Calculated properties

## TiMnRuSn (F-43m)
PBEsol+DMFT results
max. long-lived d moment (PM state): 1.252 μ_B
max. d-shell μ_inst: 2.261 μ_B

## TaFe₄In (F4̄3m), neutral V_In, 24-atom host supercell
PBEsol+DMFT results
max. long-lived d moment (PM state): 1.325 μ_B
max. d-shell μ_inst: 2.155 μ_B

## FeZn(110) slab (P4/mmm), d_slab = 10.7 Å
PBEsol+DMFT results
max. long-lived d moment (PM state): 2.182 μ_B
max. d-shell μ_inst: 2.461 μ_B

## ScNi₂Al₃ (P6₃/mmc)
PBEsol+DMFT results
max. long-lived d moment (PM state): 0.029 μ_B
max. d-shell μ_inst: 0.949 μ_B

## eta-Fe₅Si₃
PBEsol+DMFT results
max. long-lived d moment (PM state): 1.066 μ_B
max. d-shell μ_inst: 1.991 μ_B

## NbFeP (Pnma)
PBEsol+DMFT results
max. long-lived d moment (PM state): 0.100 μ_B
max. d-shell μ_inst: 1.705 μ_B
QP mass enhancement: 1.245

## YFe₄Sn₆, (001) film, thickness ≈ 9 Å, indices referred to the ordered cell, Ge substituted for the outermost Sn
PBEsol+DMFT results
max. long-lived d moment (PM state): 1.215 μ_B
max. d-shell μ_inst: 2.055 μ_B
QP mass enhancement: 2.951

## TiMnPtAl (F-43m)
PBEsol+DMFT results
max. long-lived d moment (PM state): 0.138 μ_B
max. d-shell μ_inst: 1.749 μ_B

## MnNi₆Zn (P6̄m2)
PBEsol+DMFT results
max. long-lived d moment (PM state): 3.387 μ_B
max. d-shell μ_inst: 3.574 μ_B

## W₄Mo₄CoNi (P1)
PBEsol+DMFT results
max. long-lived d moment (PM state): 0.954 μ_B
max. d-shell μ_inst: 1.738 μ_B
QP mass enhancement: 1.597

## D019 Fe₃Ga, Ru_Fe, 1 in every 18 substituted
PBEsol+DMFT results
max. long-lived d moment (PM state): 1.619 μ_B
max. d-shell μ_inst: 2.245 μ_B

## Ta₃Mo(010) slab (P2₁/m), d_slab = 9.2 Å
PBEsol+DMFT results
max. long-lived d moment (PM state): 0.101 μ_B
max. d-shell μ_inst: 1.758 μ_B
QP mass enhancement: 1.022

## Hf10VSnSb4 (C2), Zr substituting for Hf (6-fold site), 1 in 20
PBEsol+DMFT results
max. long-lived d moment (PM state): 0.476 μ_B
max. d-shell μ_inst: 1.952 μ_B

## molybdenum ditelluride (P6̄m2), sheet, 1L nanosheet
PBEsol+DMFT results
max. long-lived d moment (PM state): 0.000 μ_B
max. d-shell μ_inst: 1.785 μ_B

## copper germanate(010) slab (P2₁/c), d_slab = 10.1 Å
PBEsol+DMFT results
max. long-lived d moment (PM state): 0.878 μ_B
max. d-shell μ_inst: 0.951 μ_B

## CsYMnBr₆(112̄0) slab (P312), d_slab = 7.0 Å
PBEsol+DMFT results
max. long-lived d moment (PM state): 4.853 μ_B
max. d-shell μ_inst: 4.867 μ_B